First-principles data

Q: What does r2SCAN give for CoMg2La6N (I4/m)?
A: The N(EF) is 1.08 per eV per atom.

Task: estimate the r2SCAN result for monoclinic CaSi2O5.
Answer: calcium electric field gradient (Vzz) 5.40 ×10²¹ V/m², η of the EFG at Ca 0.38, Ca quadrupolar coupling constant CQ (absolute value) 5.33 MHz and highest-frequency Ca NQR line 1.13 MHz

Q: What does r2SCAN+rVV10 shifted to the HSE06 gap give for CaPbBr4 (C2/m)?
A: The long-wavelength limit of the optical refractive index n∞ is 2.00, the high-frequency dielectric constant is 4.00, the n at 589 nm is 2.07, the optical anisotropy Δn in the long-wavelength limit is 0.088, the birefringence at a wavelength of 589 nm is 0.099 and the reciprocal dispersive power is 19.

Q: What does r2SCAN give for Zr2Rh2In (P4/mbm)?
A: The zirconium electric field gradient (Vzz) is 7.23 ×10²¹ V/m², the η of the EFG at Zr is 0.41, the Zr quadrupolar coupling constant CQ (absolute value) is 30.8 MHz, the highest-frequency Zr NQR line is 8.95 MHz, the rhodium electric field gradient (Vzz) is 8.24 ×10²¹ V/m² and the η of the EFG at Rh is 0.13.

Q: What does r2SCAN give for Rh4NiFe3 (Pmmm)?
A: The average volume per atom is 13.2 A^3/atom.

Q: What does r2SCAN give for AuPd2Mg3Y3 (P-62m)?
A: The plasma frequency ωp is 3.55 eV, the r.m.s. Fermi speed is 3.56 ×10⁵ m/s, the ρ·λ is 16.7 ×10⁻¹⁶ Ω m², the min. plasma freq. is 2.65 eV, the ωp,max is 4.87 eV and the best-axis ρλ is 8.84 ×10⁻¹⁶ Ω m².

Q: What does r2SCAN + SOC give for WCeO5 (C2/c)?
A: The spin-splitting energy ΔE (VB) is 0.00 meV, the spin-splitting parameter α of the valence band is 0.00 eV Å, the CB spin splitting is 0.00 meV and the CB spin-splitting coefficient α is 0.00 eV Å.

Task: estimate the r2SCAN+rVV10 shifted to the HSE06 gap result for Np3LiK2S8 (P1).
Answer: long-wavelength limit of the optical refractive index n∞ 2.33, high-frequency dielectric constant 5.44, n at 589 nm 2.41, optical anisotropy Δn in the long-wavelength limit 0.430, birefringence at a wavelength of 589 nm 0.651 and optical absorption edge at 1 μm⁻¹ (direct transitions only) 1.62 eV